CsBa2SnS4Cl (P21/c) by PBE+D3 → formation enthalpy -1.67 eV atom⁻¹
rubidium carbonate (Rb2CO3) (P21/c) by r²SCAN+D4 → formation enthalpy -1.90 eV atom⁻¹; vs observed: formation enthalpy = -1136 kJ/mol (298 K)
chalcopyrite silver aluminum disulfide by r²SCAN0 → formation enthalpy -1.01 eV atom⁻¹
layered LiVO2 (R-3m) by optB86b-vdW → formation enthalpy -2.42 eV atom⁻¹
RbBiGeS4 (P21/c) by LAK → formation enthalpy -0.76 eV atom⁻¹
pseudobrookite-type magnesium dititanate by PET-OMATPES (a learned potential that was trained on r²SCAN), at its own relaxed structure and not DFT's → formation enthalpy -3.24 eV atom⁻¹; vs observed: formation enthalpy = -2509.3 kJ/mol (298 K, solution calorimetry)
AlB2-type MnB2 (P6/mmm) by optB88-vdW → formation enthalpy -0.28 eV atom⁻¹; vs observed: formation enthalpy = -0.325 eV/atom (hexagonal, 298.15 K)
calcium iodide (CaI2) (P-3m1) by PBE0 → formation enthalpy -1.83 eV atom⁻¹; vs observed: formation enthalpy = -127.8 kcal/mol (CdI2 type, 298 K)